DFT results

formula  symmetry  system  theory  remark  work function φ [eV]
VMoO5  Cm  (010) surface, 5.6 Å film  PBEsol  -  5.4
Ti2Hf2Se7Te  Pm  2D form, 1 monolayer  LDA  doubtful  5.4
BaPdZnSb2  P4/nmm  (110) surface, 9.5 Å film  vdW-DF2  -  3.4
1T-TiSSe  -  2D form, 2L  r2SCAN  doubtful  5.6
NbAsSe5  -  Mo dopant on a Nb site in a sheet, 1 out of 4  HSE12s  doubtful  4.8
LaBr2  -  sheet  r2SCAN  -  4.1
ordered Hf0.5Ti0.5C  -  (100) surface slab, around 10 Å thick, {110} surface in the parent cubic setting, substitutional Nb on the outermost Ti sites  HSE06  -  3.7
Y4PdNi intermetallic  C2/c  (001) facet, 10.2 Å thick layer  GAM  -  2.9
AuCoS2 (gold cobalt sulfide)  R-3m  (10-10) facet, 4.8 Å thick layer  r2SCAN  doubtful  5.6
RuRh8 intermetallic  -  (100) surface slab, around 8 Å thick, {110} surface in the parent cubic setting, substitutional Ni on the outermost Rh sites  HSE06  doubtful  4.4
SrGaN (strontium gallium nitride)  P4/nmm  (100) facet, 9.4 Å thick layer  mBEEF  -  3.0
Sc4PdIn3 intermetallic  P4/mmm  (110) facet, 9.3 Å thick layer  r2SCAN  -  3.8
BaSr2Pd2 intermetallic  Cmc2_1  (100) facet, 8.9 Å thick layer  r2SCAN  -  2.5
ReWS3Se  Cm  2D form, 1 monolayer  r2SCAN+D3(BJ)  doubtful  4.1
MnFe2Ga intermetallic  Immm  (010) facet, 10.0 Å thick layer  PBEsol  -  4.5
La4AuAg2Ga  R-3m  (10-10) surface, 7.6 Å film  SG4  -  2.8
Y2TeSe  P4mm  (110) surface, 8.7 Å film  r2SCAN  -  2.7
Zr2NiCu intermetallic  P2_1/m  (001) facet, 5.9 Å thick layer  HSE06  -  3.0
Cu5Sn intermetallic  Cmmm  (100) facet, 7.6 Å thick layer  r2SCAN+SOC  -  4.4
TiTaMo2 intermetallic  P4mm  (110) facet, 8.9 Å thick layer  HSE06  -  4.6
Ca2Ni2Ge (calcium nickel germanide)  C2/c  (100) facet, 8.9 Å thick layer  PBEsol  -  2.9
Ni6SnSe2 (nickel tin selenide)  I4mm  (100) facet, 5.5 Å thick layer  SOGGA  -  4.6
CaAu2Si2 (calcium gold silicide)  -  (100) surface slab, roughly 11 Å in thickness, outermost Au sites occupied by Ni  HSE06  -  4.0
W2IrRh intermetallic  I4/mmm  (100) facet, 3.9 Å thick layer  BLYP  -  3.8